According to r2SCAN+U, B15 Co8 Ga1 O32 in P1 has a total magnetic moment per atom of 0.0 μ_B/atom.
At the r2SCANh level, O16 Sc1 Sn7 in Immm shows a total magnetic moment per atom of 0.0 μ_B/atom.
At the r2SCAN+rVV10 level, ordered KTe0.5S1.5 in P21/c shows a total magnetic moment per atom of 0.0 μ_B/atom.
According to r²SCAN, Zr2CuGeSi3 in Cmcm has a total magnetic moment per atom of 0.0 μ_B/atom.
According to r²SCAN, Co2 La9 Pb3 in P-3m1 has a total magnetic moment per atom of 0.0 μ_B/atom.
At the r2SCAN+U level, sodium cobalt carbonophosphate in P21/m shows a total magnetic moment per atom of 0.0 μ_B/atom.
At the r²SCAN level, Li12 Nb1 Pa3 Se16 in C2 shows a total magnetic moment per atom of 0.0 μ_B/atom.
At the r²SCAN level, Ti3SnO8 in Immm shows a total magnetic moment per atom of 0.0 μ_B/atom.
According to r²SCAN, FeAl3 in P42/mnm has a total magnetic moment per atom of 0.0 μ_B/atom.
At the r²SCAN level, F2 Mg3 O10 Si4 in P-1 shows a total magnetic moment per atom of 0.0 μ_B/atom.
At the r²SCAN level, Y2ZrN3 in P-3m1 shows a total magnetic moment per atom of 0.0 μ_B/atom.
According to r2SCANh, β-germanium telluride has a total magnetic moment per atom of 0.0 μ_B/atom.